formula, space group, method, result
Zn3ZrSb8O17, "P1, no. 1", r²SCAN+rVV10, shear modulus 27 GPa; elastic modulus (E) 70 GPa
LiCu4B10C10N10I5, P1, HSE06, calculated band gap 0.80 eV
W2Si3As3TeS3, "P-6, no. 174", r²SCAN+rVV10, shear modulus 23 GPa; elastic modulus (E) 58 GPa
Cu4ZrSe4, "P-43m, no. 215", HSE06, calculated Eg (direct) 2.53 eV; ρ 5.71 g/cm^3; ΔE vs. competing phases 12 meV per atom